DFT results

Task: estimate the r2SCAN with HSE06 band edges result for interstitial Pd in diamond cubic Si [Fd-3m] (remark: a lower state may be missing; a further charge may be stable).
Answer: only stable charge 0.00 e

Task: estimate the HSE06 result for Ti on Si's site next to a vacancy of C in 4H-SiC [P63mc] (4H polytype, charge -1, spin 1/2, on the hexagonal site of C and the quasi-cubic site of Si, about Cs symmetry, nucleus: Si with 3 C at 1.89 to 1.92 Å, 2.75 Å from the atom with the most spin, mean of 2 alike) (remark: the isotropic part lacks core polarization).
Answer: isotropic ²⁹Si hyperfine coupling a -150 MHz and axial ²⁹Si hyperfine coupling b (A∥ = a + 2b) -19.5 MHz

Task: estimate the a mean-field microkinetic model on rev-vdW-DF2 (worse than guessing on published processes) result for thermal ALD of Ir on Ir(111) using IrCl3 and (CH3)3CNH2 (doses: 10 Pa for 2 s then 100 Pa for 10 s, with 5 s purges) (remark: this model missed its lab check; by-products leave only because the model's crowding weakens their binding; unlimited, CVD-like growth from an endless supply of gas, with solid C favoured; growth may be false, as a reactant would probably just condense).
Answer: net Ir growth per cycle (300 °C) 6.3 atoms/nm² and net Ir growth per cycle (400 °C) 810 atoms/nm²

Task: estimate the r2SCAN+SOC + Boltzmann transport with a constant relaxation time result for rock-salt YS [Fm-3m] (r2SCAN structure) (remark: the same calculation in r2SCAN missed its lab check on Hall coefficients for a constant mean free path).
Answer: ordinary weak-field Hall coefficient at 295 K (negative if electron-like) -2.23 ×10⁻¹⁰ m³/C

Task: estimate the ωB97M-V/SMD//B3LYP-D4 result for the second transition state in the aqueous cleavage of the Si-N bond of Si(OPO(OH)2)(OH)2-NHSiH3 (a cluster model of nitride in phosphoric acid) by F⁻ (3 further explicit waters, etchant at 1 mol/L, associative path; at this point: 2 H transfers).
Answer: Si-N Wiberg bond order (bond to the leaving group) 0.60, intrinsic atomic orbital charge on the central Si 1.88 e and intrinsic atomic orbital charge on the leaving N -1.08 e

Q: What does transition-state theory on optB88-vdW//r2SCAN+rVV10 give for the reaction MoO2Cl2 → MoOCl2* + O* at a full inhibitor layer of HCOOH (bound by HCOOH → CHO2* + ½ H2; 7.2 per nm²) on bare Mo(110) (1.54 nm² cell, gas at 10 Pa) (remark: not checked against measurements; from a constrained structure, not a true saddle; the adsorbed precursor is ionized, so this holds only at about one per cell; with estimated vibrations)?
A: The Arrhenius activation energy of the reaction from the adsorbed state (400 °C) is 0.58 eV, the log10 of the rate constant of the reaction from the adsorbed state in s⁻¹ (400 °C) is 7.2 and the log10 of the forward rate per site in s⁻¹, ignoring the reverse reaction (400 °C) is -0.2.

Q: What does ωB97M-V/C-PCM//B3LYP-D4 give for the aqueous cleavage of the Si-Si bond of SiH2(OH)-SiH2CH3 (a cluster model of carbon-doped silicon) by HF (3 further explicit waters, etchant at 1 mol/L, associative path) (remark: this method missed its lab check)?
A: The Gibbs energy of the reactant complex relative to the separated reactants (25 °C) is 23.0 kJ/mol, the Gibbs energy of the intermediate relative to the separated reactants (adduct, 25 °C) is 71.6 kJ/mol, the Gibbs energy of the second transition state relative to the separated reactants (Si-Si breaks and H transfer, 25 °C) is 112.0 kJ/mol and the Gibbs energy of the product complex relative to the separated reactants (25 °C) is -107.5 kJ/mol.

Task: estimate the DD-PBE0 result for nitrogen incorporated in place of oxygen in an amorphous oxide of In, Ga and Zn in the atomic ratio 3:2:1 (at an O site originally bonded to Ga at 1.97 Å, In at 2.12 Å, In at 2.19 Å, In at 2.22 Å) (remark: a learned potential made the glass; not checked against measurements, and a related check on crystals missed; a single hole may be bound too weakly; one site in one model).
Answer: effective correlation energy U 0.51 eV

Task: estimate the BEEF-vdW on rev-vdW-DF2 geometries result for an ordered monolayer of the thiol C11H24S (R-SH → RS* + ½ H2, R = undecyl) on bare Ag(111) (remark: this kind of calculation missed its lab check; without the metal adatoms that real thiolates bind).
Answer: packing density with the lowest energy per molecule (out of 3.97, 4.63 and 5.56) 4.63 molecules/nm²

Task: estimate the r2SCAN+rVV10 result for an unsupported 2-cation-layer slab model of the (11-20) surface of α-Ga$_2$O$_3$ (corundum, R-3c) (indexed on a 5.0 × 5.0 × 13.4 Å cell, bare) (remark: not checked against measurements; it may have no barrier to the lower form; only metastable; the k-mesh can miss a band edge).
Answer: electron affinity (from the bulk band edge, mean of both faces) 4.84 eV

Task: estimate the r2SCAN+rVV10 result for Mo_3 cluster on the clean ZrN(100) surface (lowest form found, unreacted with the surface) (remark: this method missed its lab check).
Answer: binding energy per atom against isolated adatoms (positive if bound) 1.01 eV, energy to detach one atom as an isolated adatom 1.43 eV, energy per atom relative to the bulk metal 2.29 eV and binding energy per atom against free atoms (positive if bound) 3.70 eV

Q: What does one-shot HSE06 on r2SCAN+rVV10 orbitals and geometries give for a free-standing (10-10) film of 4 cation layers cut from α (corundum, R-3c) Al2O3 (indexed on a 4.8 × 4.8 × 13.0 Å cell, bare) (remark: not checked against measurements; the film left that phase as it relaxed, and what it became depends on the search)?
A: The excess energy per surface area (mean of both faces, relative to the crystal) is 1.591 J/m² and the energy relative to the bulk α (corundum, R-3c) phase is 764.1 meV per cation.

Q: What does HSE06 give for wurtzite Al0.83Sc0.17N with In on 2.08% of the cation sites (stress-free, one quasi-random Al39Sc8InN48 cell) (remark: this method missed its lab check)?
A: The theoretical band gap (counting any defect levels) is 5.1 eV.

Q: What does LDA give for HfO$_2$:Tb (12.5 cat%) in the monoclinic P21/c phase with compensating V_O on 3.12% of sites (stress-free, one quasi-random Hf28Tb4O62 cell) (remark: not checked against measurements)?
A: The shortest edge of the pseudocubic cell is 5.103 Å, the middle edge of the pseudocubic cell is 5.162 Å and the longest edge of the pseudocubic cell is 5.251 Å.

Task: estimate the r2SCAN result for a Ga atom (bonded to 4 O; 2.41 Å from the defect) at interstitial H (charge -1; as a hydroxyl; nearest metals Ga at 2.4 Å, Ga at 2.5 Å, Zn at 2.6 Å, Zn at 2.7 Å and In at 2.8 Å) in a-InGaZnO (In:Ga:Zn = 1:3:2) (remark: such values missed their lab check; a learned potential made the glass; metals trap two of the electrons, and in HSE06 such forms are almost never as stable as charge +1).
Answer: quadrupole coupling C_Q of ⁷¹Ga -5.5 MHz and field-gradient asymmetry η 0.20

Q: What does rev-vdW-DF2 give for the reaction (1/4) Ta$_4$F$_{20}$(cr) → TaF$_5$(g) (molecular crystal, space group C2/m, 1 formula unit per primitive cell) (remark: this method missed its lab check on differences between like compounds; this functional's sublimation energies depend on the pseudopotentials)?
A: The static sublimation energy (no vibrations) is 94.8 kJ/mol and the sublimation enthalpy at 298 K is 90.1 kJ/mol.

Q: What does B2GP-PLYP-D3(BJ)//ωB97X-D3(BJ) give for gaseous AlMe2(SiMe3) (name: dimethyl(trimethylsilyl)aluminium) (remark: not checked against measurements)?
A: The vertical ionization energy is 8.22 eV, the adiabatic ionization energy is 7.41 eV, the adiabatic electron affinity is 0.24 eV and the anion vertical detachment energy is 0.91 eV.

Task: estimate the HISS result for nitrogen incorporated in place of oxygen in an amorphous oxide of In, Ga and Zn in the atomic ratio 1:1:4 (at an O site originally bonded to Zn at 1.94 Å, Zn at 1.99 Å, Zn at 2.01 Å, Zn at 2.02 Å) (remark: a learned potential made the glass; not checked against measurements, and a related check on crystals missed; a single hole may be bound too weakly; one site in one model; may include the glass's own relaxation; includes a lasting rearrangement of the glass).
Answer: effective correlation energy U -0.09 eV

Task: estimate the r2SCAN-D4//ωB97X-D3(BJ) result for the gas-phase ion-pair formation e⁻ + PtH → Pt⁺ + H⁻ + e⁻ (remark: not checked against measurements).
Answer: thermochemical threshold energy at 0 K 12.04 eV

Q: What does ωB97X-D3(BJ) give for the vapor-phase ligand metathesis of BBr$_3$ with Al(CH$_3$)$_3$ giving BBr$_2$CH$_3$ and Al(CH$_3$)$_2$Br?
A: The reaction entropy at 298 K and 1 bar is 13.9 J/(mol K) and the zero-point contribution to the reaction enthalpy is 6.1 kJ/mol.

Task: estimate the r2SCAN+rVV10 result for the AlCl3 adsorption complex on clean Ti(0001) (molecular adsorption, coverage 0.84 nm⁻²) (remark: may include a change of the slab's magnetic state; the slab's magnetism is unchecked; the slab's magnetism is probably much exaggerated; at best metastable, as a reacted form is lower in r2SCAN+rVV10).
Answer: deformation energy of the surface 1.59 eV, deformation energy of the adsorbate 2.35 eV, interaction energy of the deformed adsorbate and surface -7.11 eV, nonlocal dispersion term of the adsorption energy -0.40 eV, zero-point energy change on adsorption 0.00 eV and highest harmonic wavenumber of the adsorbate 408 cm-1

Task: estimate the RPBE on rescaled r2SCAN geometries result for a free-standing 1.24 nm thick (111) film of NiSi2 [Fm-3m] (12 atomic layers, both faces Si-terminated and cut 0.78 Å above the next Ni layer, with 8 O atoms/nm² adsorbed in an ordered layer on the top face) (remark: not checked against measurements).
Answer: adsorption energy per O atom (against ½ O2, negative if bound, without zero-point energy) -2.06 eV

Q: What does r2SCAN give for oxygen interstitial migration in Si$_3$Ti$_5$ [P6$_3$/mcm] (at the highest saddle for diffusion along [001], O next to 3 Ti)?
A: The shortest O-Ti distance is 1.92 Å, the distance of O from the nearest ideal Ti site is 1.86 Å and the length of O's hop is 2.56 Å.

Q: What does harmonic transition-state theory on rev-vdW-DF2 give for the reaction CH2C(O)CHC(CH2)O* → CH2CCHC(CH2)O* + O* on Si-terminated PtSi(011) (axes b < a < c) (remark: this method missed its lab check on barriers; the barrier may be too low, as DFT didn't follow the whole path)?
A: The log10 of the forward rate constant in s⁻¹ (200 °C) is -1.6, the log10 of the forward rate constant in s⁻¹ (300 °C) is 1.3 and the log10 of the forward rate constant in s⁻¹ (400 °C) is 3.3.

Q: What does RPBE//rev-vdW-DF2 give for MoSi$_2$(s) formation via Mo(C$_6$H$_6$)$_2$(g) + 2/3 Si$_3$H$_8$(g) → MoSi$_2$(s) + 2 C$_6$H$_6$(g) + 8/3 H$_2$(g) (remark: this method missed its lab check, putting depositions too far uphill)?
A: The electronic reaction energy is -3.39 eV, the reaction free energy with each gas at 1 bar (200 °C) is -5.08 eV, the reaction free energy with each gas at 1 bar (300 °C) is -5.41 eV and the reaction free energy with each gas at 1 bar (400 °C) is -5.74 eV.

Q: What does r2SCAN+rVV10 give for La-doped, O-deficient tetragonal ZrO$_2$ (P42/nmc) with La on 6.25% of cation sites and compensating vacancies on 1.56% of O sites (clamped to the polar phase's (111) plane at -1% biaxial strain, in its own lowest orientation, one quasi-random Zr30La2O63 cell)?
A: The mean Born effective charge of La is 4.28 e, the mean Born effective charge of Zr is 5.42 e and the mean Born effective charge of O is -2.72 e.

Task: estimate the PBE0-D3(BJ)//ωB97X-D3(BJ) result for the gas-phase dissociative electron attachment e⁻ + Al(iPr)Cl → AlCl⁻ + iPr (remark: not checked against measurements).
Answer: thermochemical threshold energy at 0 K 0.85 eV

Task: estimate the r2SCAN on r2SCAN+rVV10 geometries result for a free-standing (110) film of 4 cation layers cut from non-polar orthorhombic (Pbcn) HfO2 (indexed on a 4.9 × 5.7 × 5.2 Å cell, bare) (remark: not checked against measurements).
Answer: surface energy (mean of both faces) 1.6 J/m2, energy relative to the bulk monoclinic (P21/c) phase 585.5 meV per cation, energy of the crystal that it was cut from relative to the bulk monoclinic (P21/c) phase 92.7 meV per cation and magnitude of the difference between its faces' vacuum levels 0.00 eV

Task: estimate the PBEsol result for substitutional Cl_N in the a-HfO$_2$-based stack between TiN(001) electrodes, O excess 5.2 nm⁻² (in the electrode's outer plane at interface 1, at a site bonded to 1 Hf + 5 Ti, 8.6×10¹³ per cm²) (remark: one site in one model; includes another atom's leaving its site).
Answer: Bader charge of the Cl atom -0.71 e

Q: What does rev-vdW-DF2 give for Rh(cyclo[CH2CHCHCHCHCH])(EtCp) adsorbed on Rh(111)?
A: The net Bader charge on the adsorbate is -0.23 e, the work function change on adsorption (one adsorbate per 1.57 nm²) is -1.28 eV and the highest harmonic wavenumber of the adsorbate is 3086 cm-1.

Q: What does HSE06 give for the N dopant at the O site of amorphous In-Zn-O with cation ratio In:Zn = 1:2 (at an O site originally bonded to Zn at 1.95 Å, Zn at 1.98 Å, In at 2.17 Å, In at 2.28 Å) (remark: a learned potential made the glass; not checked against measurements, and a related check on crystals missed; one site in one model)?
A: The transition level above valence band (+1/-1) is 1.66 eV.

Task: estimate the rev-vdW-DF2 on r2SCAN+rVV10 geometries result for one Ar atom in vitreous Ta$_2$O$_5$ (at one cell's lowest site, centred 2.51 Å from the nearest atom of the undisturbed glass, closest contact Ar to O 2.74 Å) (remark: not checked against measurements; a learned potential made the glass).
Answer: solution energy (from the free gas, negative if bound) 0.39 eV